Calculated properties

We ran r2SCAN+rVV10 on monoclinic cesium rubidium actinium chloride Cs2RbAcCl6 [No. 12] and found that its electron effective mass at 15° from the normal to the bc plane is 0.45 m_0 and its effective electron mass m*e (⊥ to that direction) is 0.49 m_0.

When monoclinic ZnSnP4O12 [No. 15] is calculated with r²SCAN, the me* (5° from [001]) is 0.84 m_0, the electron effective mass at 5° from the normal to the bc plane is 1.4 m_0 and the electron effective mass along the b axis is 9.2 m_0.

When double perovskite Sr2NdTaO6 is calculated with r²SCAN, the electron effective mass along the b axis is 0.71 m_0, the conduction-band effective mass at 11° from [10−1] is 0.88 m_0 and the conduction-band effective mass at 24° from [101] is 0.92 m_0.

When hexagonal SiP2O7 (silicon diphosphate) [No. 176] is calculated with r²SCAN, the me* in the ab plane is 0.58 m_0 and the electron effective mass along c is 0.45 m_0.

We ran r2SCAN+rVV10 on triclinic GeAsP [No. 1] and found that its me* (7° from [001]) is 0.20 m_0, its conduction-band effective mass at 6° from [110] is 0.23 m_0 and its conduction-band effective mass at 9° from [1−10] is 0.48 m_0.

When monoclinic zirconium titanium oxide ZrTi2O6 [No. 8] is calculated with r²SCAN, the electron effective mass along the b axis is 1.2 m_0, the me* (7° from [001]) is 4.5 m_0 and the electron effective mass at 7° from the normal to the bc plane is 6.8 m_0.

We ran r2SCAN+rVV10 on K2AlCl4F [P4/mmm] and found that its me* in the ab plane is 0.45 m_0 and its electron effective mass along c is 0.68 m_0.

We ran r2SCAN+U on orthorhombic MnSn2SbO8 [No. 65] and found that its electron mass parallel to the a-axis is 0.80 m_0, its electron effective mass along the b axis is 3.6 m_0 and its electron effective mass along c is 4.4 m_0.

When orthorhombic copper zinc tin oxide CuZnSnO4 [No. 74] is calculated with r²SCAN, the electron effective mass along the b axis is 0.93 m_0, the electron mass parallel to the a-axis is 1.0 m_0 and the electron effective mass along c is 1.1 m_0.

We ran r²SCAN on lithium calcium aluminium fluoride (LiCAF) and found that its me* in the ab plane is 0.60 m_0 and its electron effective mass along c is 0.59 m_0.

We ran r2SCAN+U on MnPtO4 [I41md] and found that its me* in the ab plane is 0.43 m_0 and its electron effective mass along c is 1.4 m_0.

When monoclinic lithium copper bromide LiCu5Br12 [No. 12] is calculated with r2SCAN+rVV10, the electron effective mass along the b axis is 2.6 m_0 and the electron effective mass along c is 6.0 m_0.

We ran r2SCAN+U+rVV10 on triclinic K2MnGeCl6 [No. 2] and found that its electron mass 11° off the ab-plane normal is 0.49 m_0, its conduction-band effective mass at 19° from [1−10] is 1.0 m_0 and its conduction-band effective mass at 17° from [110] is 1.5 m_0.

We ran r²SCAN on K2UHfN4 [P2/m] and found that its electron effective mass along the b axis is 1.4 m_0, its conduction-band effective mass at 19° from [10−1] is 4.1 m_0 and its conduction-band effective mass at 10° from [101] is 11 m_0.

When Cs4(O2)F3 [C2/c] is calculated with r2SCAN+rVV10, the electron effective mass at 8° from the normal to the bc plane is 9.9 m_0.

When CsAg2NbCl8 [P-1] is calculated with r2SCAN+rVV10, the electron effective mass at 5° from the normal to the bc plane is 0.90 m_0, the me* (7° from [001]) is 2.0 m_0 and the effective mass of electrons (8° from the normal to the a–c plane) is 15 m_0.

When ScMoO2 [C2/c] is calculated with r2SCAN+U, the electron effective mass along c is 0.083 m_0, the electron effective mass along the b axis is 0.25 m_0 and the electron effective mass perpendicular to the bc plane is 18 m_0.

We ran r2SCAN+rVV10 on RbMnThS4 [P-1] and found that its electron effective mass at 2° from the normal to the bc plane is 1.0 m_0, its me* at 2° from b is 5.7 m_0 and its effective mass of electrons along the ab-plane normal is 26 m_0.

We ran r²SCAN on LaAl4Cm3O12 [R32] and found that its me* in the ab plane is 28 m_0 and its electron effective mass along c is 18 m_0.

When tetragonal Mg(VO)2(PO4)2·4H2O [No. 87] is calculated with r2SCAN+U, the me* in the ab plane is 5.2 m_0.

When triclinic C7H9FN2O2 [No. 2] is calculated with r2SCAN+rVV10, the electron effective mass me* at 16° from a is 1.4 m_0, the conduction-band effective mass at 9° from [1−11] is 3.4 m_0 and the conduction-band effective mass at 9° from [1−1−1] is 14 m_0.

When monoclinic rubidium cobalt platinum selenide Rb2CoPt2Se4 [No. 12] is calculated with r2SCAN+rVV10, the conduction-band effective mass at 2° from [10−1] is 1.1 m_0, the electron effective mass along the b axis is 1.5 m_0 and the conduction-band effective mass at 9° from [101] is 2.2 m_0.

We ran r²SCAN on monoclinic Ag2Cr2PS6 [No. 12] and found that its electron effective mass along the b axis is 4.6 m_0, its conduction-band effective mass at 13° from [101] is 7.5 m_0 and its conduction-band effective mass at 5° from [10−1] is 9.9 m_0.

When tetragonal Sr2SeF2 [No. 139] is calculated with r²SCAN, the me* in the ab plane is 0.61 m_0 and the electron effective mass along c is 0.89 m_0.

We ran r²SCAN on rhombohedral silver copper oxide AgCu3O2 [No. 166] and found that its me* in the ab plane is 1.5 m_0 and its electron effective mass along c is 1.0 m_0.

We ran r2SCAN+rVV10 on monoclinic C10H10Br2N6O2Zn [No. 11] and found that its electron effective mass along the b axis is 2.1 m_0 and its electron effective mass along c is 2.2 m_0.

We ran r²SCAN on triclinic Ba9Nb2(N3)N9 [No. 2] and found that its electron effective mass at 17° from the normal to the bc plane is 3.1 m_0, its conduction-band effective mass at 18° from [1−11] is 6.9 m_0 and its me* at 17° from b is 9.7 m_0.

We ran r2SCAN+rVV10 on Na2CaZn2Se4 [C2/m] and found that its electron effective mass along the b axis is 0.21 m_0, its electron effective mass at 13° from the normal to the bc plane is 0.23 m_0 and its me* (13° from [001]) is 0.26 m_0.

When Pb2InNpCl8 [P2/m] is calculated with r2SCAN+rVV10, the electron effective mass along the b axis is 1.7 m_0, the electron effective mass along c is 5.0 m_0 and the electron mass parallel to the a-axis is 14 m_0.

We ran r2SCAN+rVV10 on monoclinic cesium technetium selenide Cs4Tc6Se13 [No. 15] and found that its electron mass 13° off the ab-plane normal is 43 m_0.

We ran r2SCAN+rVV10 on rhombohedral cesium zinc plutonium bromide CsZn2PuBr8 [No. 148] and found that its me* in the ab plane is 47 m_0.

When monoclinic KSc(SeO4)2 [No. 12] is calculated with r²SCAN, the electron effective mass along the b axis is 0.72 m_0 and the electron mass parallel to the a-axis is 1.2 m_0.